DFT results

RbCu2VS4 (space group Ama2); r²SCAN; electron density-of-states effective mass: 7.1 mₑ; CB effective density of states at 300 K: 4.7e+20 cm⁻³; CB1–CB2 separation: 0.00 eV; hole effective mass: 1.9 mₑ; mdh*: 2.9 mₑ; effective valence band density of states (300 K): 1.2e+20 cm⁻³